DFT results

Compound, Space group, Functional, Result, measured
Ba4SrBi3O12, Im-3m, r²SCAN, net transport spin polarization along the majority-spin direction 0.00 %; minimum plasma frequency over all directions 1.83 eV; plasma frequency maximized over polarization directions 1.83 eV; ρλ 59.6 10⁻¹⁶ Ω m²; (ρλ)_min (best transport axis) 59.6 10⁻¹⁶ Ω m²; resistivity times electron mean free path along the axis where the product is largest 59.6 10⁻¹⁶ Ω m², -
U3P2S, P-3m1, r²SCAN, theoretical band gap 0.00 eV, -
Nb2O5, Pmmn, r²SCAN, formation energy -2.88 eV atom⁻¹, Nb2O5 (phase not stated): formation enthalpy = -1901 kJ/mol (298 K)
Cd1 Mg2 Se3, #9, ensemble Monte Carlo (on r²SCAN's valleys corrected by HSE06), relative decrease in electron velocity between the peak-velocity field and twice that field 34 %; maximum of the electron velocity–field curve 1.76 10⁷ cm/s; field required for 90% of maximum electron velocity 51 kV/cm; electron drift mobility in the field direction from Monte Carlo simulation 390 cm² V⁻¹ s⁻¹; field strength at which the electron drift velocity vd peaks 66 kV/cm; average electron energy at 100 kV/cm 0.819 eV, -